Calculated properties

## bare RuAl(110), O atom (in C2CoNO3; bonded to N) of reacted Co(CO)3(NO) (split into C2CoNO3 (on Al and Ru) and CO (on Ru)), coverage 1.00 per nm²
PBEsol ΔSCF on r2SCAN+rVV10 geometries results
remark: not checked against measurements; other products may be lower
core-level O 1s binding-energy shift (relative to O bonded to N in gaseous Co(CO)3(NO), after adding the adsorbate-free surface's work function): -4.41 eV

## clean AlN(10-10) slab, O atom (bonded to C) of intact adsorbed CO, at a coverage of 1.08/nm²
r2SCAN ΔSCF on r2SCAN+rVV10 geometries results
remark: not checked against measurements; less sure, as electrons probably drifted into a level that the hole pulls down
core-level O 1s binding-energy shift (relative to O bonded to C in gaseous CO): -3.31 eV
final-state (screening) part of the O 1s shift (relative to O bonded to C in gaseous CO): -3.75 eV

## pristine W(110), O atom (bonded to Mo, and to 2 W of the surface) of intact adsorbed MoO2Cl2, at a coverage of 0.88/nm²
r2SCAN ΔSCF on r2SCAN+rVV10 geometries results
remark: not checked against measurements; partly dissociated, with a bond stretched by over 18%; at best metastable, as a reacted form is lower
core-level O 1s binding-energy shift (relative to O bonded to Mo in gaseous MoO2Cl2, after adding the adsorbate-free surface's work function): -3.26 eV
initial-state part of the O 1s shift (relative to O bonded to Mo in gaseous MoO2Cl2, after adding the adsorbate-free surface's work function): -0.34 eV
final-state (screening) part of the O 1s shift (relative to O bonded to Mo in gaseous MoO2Cl2, after adding the adsorbate-free surface's work function): -2.92 eV

## pristine Ru(0001), O atom (bonded to C) of intact adsorbed CO, at a coverage of 0.99/nm²
RPBE ΔSCF on r2SCAN+rVV10 geometries results
remark: not checked against measurements
core-level O 1s binding-energy shift (relative to O bonded to C in gaseous CO, after adding the adsorbate-free surface's work function): -5.99 eV

## α-Al2O3 (0001) (hydroxylated, bridging OH: 15.3 nm⁻²), O atom (bonded to C; accepting 2 H bonds from O) of intact adsorbed CF3COOH, at a coverage of 0.73/nm²
HSE06 ΔSCF on r2SCAN+rVV10 geometries results
remark: not checked against measurements; partly dissociated, with a bond stretched by over 18%
core-level O 1s binding-energy shift (relative to O bonded to C in gaseous CF3COOH): -2.84 eV

## HfO2/SiO2 on strained Si0.75Ge0.25(001) with the in-plane lattice constant of Si, O atom (bonded to 2 Si at 1.64 Å with an angle of 147°; 1.6 Å from the defect's centre; at the Si0.75Ge0.25/SiO2 interface at the channel's lower face) at a Si dangling bond (backed by two Ge and one O) (charge 0; spin moment 1 μB; 0.4 Å into the Si0.75Ge0.25 from the Si0.75Ge0.25/SiO2 interface at the channel's lower face) in a stack
HSE06 ΔSCF results
remark: atoms' shifts narrowly missed their lab check; one small model of the interface; the alloy is an ordered stand-in; the mean of any spin-split line
core-level O 1s binding-energy shift (relative to the mean line inside the amorphous SiO2 on the channel's upper face without the defect): -1.30 eV

## (001)-oriented monoclinic HfO2 on amorphous SiO2, O atom (bonded to 3 Hf at 2.02 to 2.09 Å; 2.9 Å from the defect's centre; 3.2 Å into the monoclinic HfO2 from the interface) at an O vacancy with added 2 H (charge -2; 1.2 Å into the monoclinic HfO2 from the interface) in a stack
PBEsol ΔSCF on HSE06 geometries results
remark: atoms' shifts narrowly missed their lab check; one small model of the interface
core-level O 1s binding-energy shift (relative to the same atom without the defect): -0.48 eV
initial-state part of the O 1s shift (relative to the same atom without the defect): -0.40 eV
final-state (screening) part of the O 1s shift (relative to the same atom without the defect): -0.08 eV

## amorphous In-Ga oxide (In:Ga = 1:2), O atom (neighbours Ga at 1.88 Å (which has 4 O), Ga at 1.89 Å (4 O), In at 2.27 Å (5 O); 2.92 Å from the defect) at an O vacancy holding one H (charge +1; as H on metal; the missing O was bonded to 2 In and 1 Ga; nearest metals Ga at 1.9 Å, In at 2.2 Å, In at 2.4 Å, Ga at 3.0 Å and Ga at 3.4 Å)
r2SCAN ΔSCF results
remark: not checked against measurements; a learned potential made the glass; without the cell's charged background, about 0.2 eV higher per unit of positive charge
core-level O 1s binding-energy shift (relative to its element's mean in the defect-free film): 0.47 eV

## HfO2/nitrided SiO2 on Si(001), O atom (bonded to 1 Si at 1.62 Å and 2 Hf at 2.11 to 2.31 Å; 0.2 Å into the amorphous SiO2 from the SiO2/HfO2 interface nearest the channel's lower face) in a stack
r2SCAN ΔSCF on HSE06 geometries results
remark: atoms' shifts narrowly missed their lab check; one small model of the interface; a final state kept from drawing electrons into an empty level
core-level O 1s binding-energy shift (relative to the mean line inside the amorphous SiO2 on the channel's upper face): -0.29 eV

## non-crystalline In-Zn oxide of metal composition In:Zn = 1:5, O atom (neighbours Zn at 1.86 Å (which has 3 O), Zn at 1.89 Å (3 O), Zn at 1.94 Å (5 O); 2.99 Å from the defect) at interstitial H (charge -1; as H on metal; nearest metals Zn at 1.6 Å, Zn at 1.9 Å, Zn at 2.4 Å, Zn at 2.4 Å and Zn at 2.9 Å)
r2SCAN ΔSCF results
remark: not checked against measurements; a learned potential made the glass; usually not the lowest form at this charge; without the cell's charged background, about 0.2 eV higher per unit of positive charge
core-level O 1s binding-energy shift (relative to its element's mean in the defect-free film): -0.38 eV

## a-HfO2 on monolayer WS2, O atom (bonded to 3 Hf at 2.00 to 2.11 Å; 3.8 Å from the defect's centre; 4.4 Å into the amorphous HfO2 from the interface) at an O dangling bond (backed by three Hf) (charge -1; 2.0 Å into the amorphous HfO2 from the interface) in a stack
HSE06 ΔSCF on HSE06+D3(BJ) geometries results
remark: atoms' shifts narrowly missed their lab check; one small model of the interface
core-level O 1s binding-energy shift (relative to the same atom without the defect): -0.33 eV

## amorphous In-Ga-Zn oxide (In:Ga:Zn = 2:1:2), O atom (of a hydroxyl; neighbours In at 2.21 Å (which has 5 O), In at 2.25 Å (6 O); H at 0.968 Å; 0.97 Å from the defect) at interstitial H (charge -1; as a hydroxyl; nearest metals In at 2.6 Å, In at 2.6 Å, Zn at 2.7 Å, Zn at 2.8 Å and Zn at 3.0 Å)
HSE06 ΔSCF on r2SCAN geometries results
remark: a learned potential made the glass; it may ionize in a larger cell; metals trap two of the electrons, and in HSE06 such forms are almost never as stable as charge +1; includes a lasting rearrangement of the glass; without the cell's charged background, about 0.2 eV higher per unit of positive charge
core-level O 1s binding-energy shift (relative to its element's mean in the defect-free film): 1.25 eV

## amorphous InGaZnO4 with 6.9 OH per nm², O atom (bonded to C, and to Ga of the surface) of intact adsorbed acetic acid, coverage 0.86 per nm²
PBEsol ΔSCF on r2SCAN+rVV10 geometries results
remark: not checked against measurements; one small patch, and a learned potential made the glass; the surface is metastable, as it has a lower form
core-level O 1s binding-energy shift (relative to O bonded to C in gaseous AcOH): -1.13 eV

## amorphous In-Ga-Zn-O (In:Ga:Zn = 2:2:1), O atom (neighbours Ga at 1.95 Å (which has 5 O), Zn at 2.09 Å (5 O), In at 2.11 Å (5 O), In at 2.15 Å (6 O)), defect-free, melt-quenched sample 6
LAK ΔSCF on r2SCAN geometries results
remark: not checked against measurements; a learned potential made the glass
core-level O 1s binding-energy shift (relative to its element's mean in the defect-free film): -0.13 eV

## bare Si(100) in the p(2×2) buckled-dimer reconstruction, O atom (in C6H15O3Si; bonded to C and Si; one of 2 alike) of reacted Si(OEt)4 (split into C6H15O3Si (on Si) and C2H5O (on Si)), at a coverage of 0.85/nm²
r2SCAN ΔSCF on r2SCAN+rVV10 geometries results
remark: not checked against measurements; other products may be lower
core-level O 1s binding-energy shift (relative to O bonded to C and Si in gaseous Si(OEt)4): 0.28 eV
initial-state part of the O 1s shift (relative to O bonded to C and Si in gaseous Si(OEt)4): 2.07 eV
final-state (screening) part of the O 1s shift (relative to O bonded to C and Si in gaseous Si(OEt)4): -1.79 eV

## non-crystalline HfO2 layer over a non-crystalline InGaZn4O7 underlayer, O atom (bonded to 1 H at 0.97 Å, 1 Zn at 1.99 Å and 2 Hf at 2.23 to 2.75 Å; bonded to the added H; 0.1 Å into the amorphous InGaZn4O7 from the interface) at an O vacancy with added 2 H (charge +2; 0.1 Å into the amorphous InGaZn4O7 from the interface) in a stack
r2SCAN ΔSCF on HSE06 geometries results
remark: atoms' shifts narrowly missed their lab check; one small model of the interface; includes a wider rearrangement of the stack
core-level O 1s binding-energy shift (relative to the same atom without the defect): 2.27 eV

## orthorhombic Hf0.5Zr0.5O2(100) slab supported on non-crystalline SiO2, O atom (bonded to 2 Zr at 2.01 to 2.20 Å and 1 Hf at 2.11 Å; 3.0 Å from the defect's centre; 1.8 Å into the orthorhombic Hf0.5Zr0.5O2 from the interface) at an O vacancy (charge -1; spin moment 1 μB; 0.3 Å into the orthorhombic Hf0.5Zr0.5O2 from the interface) in a stack
PBEsol ΔSCF on HSE06 geometries results
remark: atoms' shifts narrowly missed their lab check; one small model of the interface; the alloy is an ordered stand-in; the mean of any spin-split line
core-level O 1s binding-energy shift (relative to the same atom without the defect): -0.19 eV

## clean NiAl(110) slab, O atom (bonded to C; one of 2 alike) of intact adsorbed CoCp(CO)2, at a coverage of 1.08/nm²
RPBE ΔSCF on r2SCAN+rVV10 geometries results
remark: not checked against measurements
core-level O 1s binding-energy shift (relative to O bonded to C in gaseous CoCp(CO)2, after adding the adsorbate-free surface's work function): -2.99 eV

## amorphous In-Ga-Zn oxide (In:Ga:Zn = 10:1:1), O atom (of a hydroxyl; neighbours In at 2.08 Å (which has 5 O), In at 2.21 Å (6 O); H at 0.983 Å; 0.98 Å from the defect) at interstitial H (charge -1; as a hydroxyl; nearest metals In at 2.5 Å, In at 2.8 Å, In at 2.8 Å, Ga at 2.8 Å and Zn at 2.9 Å)
HSE06 ΔSCF on r2SCAN geometries results
remark: a learned potential made the glass; it may ionize in a larger cell; metals trap two of the electrons, and in HSE06 such forms are almost never as stable as charge +1; includes a lasting rearrangement of the glass; without the cell's charged background, about 0.2 eV higher per unit of positive charge
core-level O 1s binding-energy shift (relative to its element's mean in the defect-free film): 0.74 eV

## amorphous In-Ga-Zn oxide (In:Ga:Zn = 2:1:1), O atom (neighbours In at 2.05 Å (which has 4 O), Ga at 2.07 Å (5 O), In at 2.14 Å (5 O), In at 2.40 Å (6 O); 3.67 Å from the defect) at an O vacancy holding two H (charge 0; as two H on metals; the missing O was bonded to 4 In; nearest metals In at 1.9 Å, In at 2.4 Å, In at 2.6 Å, In at 3.5 Å and In at 3.6 Å)
r2SCAN ΔSCF results
remark: not checked against measurements; a learned potential made the glass; includes a lasting rearrangement of the glass
core-level O 1s binding-energy shift (relative to its element's mean in the defect-free film): 0.63 eV

## amorphous In-Ga-Zn-O (In:Ga:Zn = 3:2:1), O atom (of a hydroxyl; neighbours In at 2.04 Å (which has 5 O), In at 2.16 Å (6 O); H at 0.984 Å; 0.98 Å from the defect) at interstitial H (charge -1; as a hydroxyl; nearest metals In at 2.6 Å, In at 2.7 Å, In at 2.9 Å, In at 2.9 Å and Ga at 3.2 Å)
LAK ΔSCF on r2SCAN geometries results
remark: a learned potential made the glass; it may ionize in a larger cell; metals trap two of the electrons, and in HSE06 such forms are almost never as stable as charge +1; without the cell's charged background, about 0.2 eV higher per unit of positive charge
core-level O 1s binding-energy shift (relative to its element's mean in the defect-free film): 1.41 eV

## monoclinic HfO2(001) hydroxylated to 7.6 bridged OH groups/nm², O atom (in ClMoO2; bonded to Mo, and to Hf of the surface) of the adsorbed product of the step O-H* + MoO2Cl2 → O-MoO2Cl* + HCl, at a coverage of 0.95/nm²
PBEsol ΔSCF on r2SCAN+rVV10 geometries results
remark: not checked against measurements; the product may have lower forms
core-level O 1s binding-energy shift (relative to O bonded to Mo in gaseous MoO2Cl2): -2.37 eV

## α-cristobalite SiO2(101) with 4.9 single silanols per nm², O atom (bonded to C and Hf; accepting an H bond from O; one of 4 alike) of intact adsorbed Hf(OMe)4, coverage 0.61 per nm²
PBEsol ΔSCF on r2SCAN+rVV10 geometries results
remark: not checked against measurements
core-level O 1s binding-energy shift (relative to O bonded to C and Hf in gaseous Hf(OMe)4): -0.26 eV

## amorphous HfO2 layer between (001)-oriented TiN electrodes with an additional 5.2 oxygen atoms per square nanometre, O atom (bonded to 2 Hf at 2.05 to 2.07 Å and 1 Ti at 2.13 Å; 2.4 Å from the defect's centre; 2.1 Å into the amorphous HfO2 from the electrode's outer plane) at interstitial O (1.5 Å into the amorphous HfO2 from the electrode's outer plane) in a stack
PBEsol ΔSCF on r2SCAN geometries results
remark: atoms' shifts narrowly missed their lab check; one small model of the interface; the stack has a lower, rebuilt form; includes a wider rearrangement of the stack; atoms move off their sites; the shift's zero is unsure by a few tenths of an eV
core-level O 1s binding-energy shift (relative to the mean line 3 to 5.5 Å from the metal in the amorphous HfO2 without the defect): -0.54 eV
initial-state part of the O 1s shift (relative to the mean line 3 to 5.5 Å from the metal in the amorphous HfO2 without the defect): -0.14 eV
final-state (screening) part of the O 1s shift (relative to the mean line 3 to 5.5 Å from the metal in the amorphous HfO2 without the defect): -0.40 eV

## wurtzite ZnO, copper substitutional on zinc neighboring a fluorine substitutional on oxygen, charge 0, atom: O with 3 Zn at 1.93 to 1.94 Å and 1 Cu at 2.18 Å, 2.2 Å from the defect
HSE06 ΔSCF on r2SCAN geometries results
remark: such values missed their lab check
core-level O 1s binding-energy shift (relative to the perfect crystal): -0.70 eV

## bare CoSi2(111) slab whose topmost trilayer is Si–Co–Si, O atom (in C3H5O; bonded to C, and to Si of the surface) of reacted EtCOOH (split into C3H5O (on Co and Si) and OH (on Si)), at a coverage of 0.91/nm²
PBEsol ΔSCF on r2SCAN+rVV10 geometries results
remark: not checked against measurements; other products may be lower
core-level O 1s binding-energy shift (relative to O bonded to C in gaseous EtCOOH, after adding the adsorbate-free surface's work function): -1.11 eV

## non-crystalline Ga-Zn oxide of metal composition Ga:Zn = 5:1, O atom (neighbours Ga at 1.88 Å (which has 4 O), Ga at 1.98 Å (4 O), Ga at 2.05 Å (5 O), Zn at 2.15 Å (4 O); 3.74 Å from the defect) at an O vacancy holding one H (charge -1; as H on metal; the missing O was bonded to 3 Ga; nearest metals Ga at 1.3 Å, Ga at 2.0 Å, Ga at 2.4 Å, Ga at 3.0 Å and Ga at 3.5 Å)
HSE06 ΔSCF on r2SCAN geometries results
remark: not checked against measurements; a learned potential made the glass; metals trap two of the electrons, and in HSE06 such forms are almost never as stable as charge +1; without the cell's charged background, about 0.2 eV higher per unit of positive charge
core-level O 1s binding-energy shift (relative to its element's mean in the defect-free film): 0.28 eV

## bixbyite In2O3 (space group Ia-3), F on O's site next to Zn on In's site, charge 0, on the In site with 6 O at 2.13 to 2.23 Å, atom: O with 1 Zn at 2.04 Å and 3 In at 2.16 to 2.20 Å, 2.0 Å from the defect
PBEsol ΔSCF on r2SCAN geometries results
remark: such values missed their lab check
core-level O 1s binding-energy shift (relative to the perfect crystal): -0.26 eV

## unfunctionalized (0001) face of hexagonal La2O3, surface O atom (bonded to 4 La; 1.0 Å below the adsorbate-free surface's top heavy atom) beside the adsorbed product of the step SiMe3(NMe2) → SiMe3* + NMe2*, at a coverage of 0.83/nm²
PBEsol ΔSCF on r2SCAN+rVV10 geometries results
remark: its lab check passed, but had no case like this; the substrate's O line converged slowly; the product may have lower forms; a little less sure, as it converged slowly
core-level O 1s binding-energy shift (relative to the substrate's own line): -0.18 eV

## Al2O3/GaN(0001), O atom (bonded to 2 Al at 1.81 to 1.90 Å and 1 Ga at 1.87 Å; 2.7 Å from the defect's centre; 0.8 Å into the amorphous Al2O3 from the interface at the Ga face (0001) of GaN) at an O vacancy (charge 0; 0.8 Å into the amorphous Al2O3 from the interface at the Ga face (0001) of GaN) in a stack
r2SCAN ΔSCF on HSE06 geometries results
remark: atoms' shifts narrowly missed their lab check; one small model of the interface; the glass has partly ordered
core-level O 1s binding-energy shift (relative to the mean line inside the amorphous Al2O3 without the defect): -0.86 eV

## (001)-oriented monoclinic ZrO2 on amorphous SiO2, O atom (bonded to 1 Si at 1.62 Å and 2 Zr at 2.20 to 2.28 Å; at the interface) in a stack
PBEsol ΔSCF on HSE06 geometries results
remark: atoms' shifts narrowly missed their lab check; one small model of the interface
core-level O 1s binding-energy shift (relative to the mean line inside the monoclinic ZrO2): 0.76 eV
initial-state part of the O 1s shift (relative to the mean line inside the monoclinic ZrO2): -0.05 eV
final-state (screening) part of the O 1s shift (relative to the mean line inside the monoclinic ZrO2): 0.81 eV

## amorphous In-Ga-Zn oxide (In:Ga:Zn = 1:3:6), O atom (neighbours Ga at 1.87 Å (which has 4 O), Ga at 1.91 Å (4 O), Ga at 1.91 Å (4 O)), defect-free, quenched sample 3
r2SCAN ΔSCF results
remark: not checked against measurements; a learned potential made the glass
core-level O 1s binding-energy shift (relative to its element's mean in the defect-free film): 0.78 eV